DFT results

TaCr2B4 (Immm); PBEsol+DMFT; maximum PM-phase persistent d-shell moment 0.543 μB; instantaneous d-shell moment (maximum over sites) 1.984 μB; quasi-particle mass in units of the bare band mass 1.450
Cs2InBiI6 (R3), +0.75% shear, axes [1-100] and [0001]; DFT-r2SCAN; harmonic average of the effective mass of holes over crystal directions 0.062 m0
Sr$_{3}$Nb$_{2}$TiO$_{9}$ (P$\bar{3}$m1, #164); DFT-r2SCAN; K$_{0}$ 187 GPa
CaPdAgSn$_{2}$ (F222, #22), ordered variant in F222; DFT-r2SCAN; electronic density of states near the Fermi level (within about 0.4 eV) 0.429 states/eV per atom; relative energy vs. I$\bar{4}$m2 ordering -10.22 meV/atom
Na$_{2}$AgTlF$_{6}$ (R3, #146), at 7.5 GPa; DFT-HSE06; (V − V$_{0}$)/V$_{0}$ -14.12 %
ordered HgSe$_{0.25}$S$_{0.25}$Te$_{0.5}$ (I$\bar{4}$, #82); Stillinger-Weber (force field); G$_{Hill}$ 16.78 GPa; Hill Young's modulus E$_{H}$ 45.22 GPa; c$_{11}$ 66.42 GPa; c$_{12}$ 41.53 GPa; c$_{13}$ 40.65 GPa; c$_{33}$ 65.27 GPa
Cu$_{2}$CoAl$_{3}$ (P4/mmm, #123); DFT-PBEsol; net spin moment 0.08 μB per atom
In5AsSb4 (I-4); DFT-r2SCAN; G$_{Hill}$ 22.97 GPa; Hill Young's modulus E$_{H}$ 58.92 GPa; c$_{11}$ 70.95 GPa; c$_{12}$ 29.53 GPa; c$_{13}$ 34.84 GPa; c$_{33}$ 65.85 GPa
Cu$_{12}$Zn$_{3}$Sn (P4/mmm, #123); DFT-PBEsol; electronic density of states near the Fermi level (within about 0.4 eV) 0.289 states/eV per atom
ordered Ga$_{0.5}$Al$_{0.5}$N (Cm, #8); DFT-PBEsol; E$_{f}$ -1.07 eV per atom
ordered Mg$_{0.5}$Cd$_{0.5}$ (P4/mmm, #123); DFT (LDA); K$_{0}$ 59 GPa
PuCo$_{2}$ (Fd$\bar{3}$m, #227); PET-OMat-S (machine-learned potential) (remark: doubtful: the cell is unstable against strain in DFT); longitudinal wave velocity of the polycrystalline aggregate 2.996 km s⁻¹; v$_{t}$ (polycrystal) 1.573 km s⁻¹; θ$_{D}$^el 219.4 K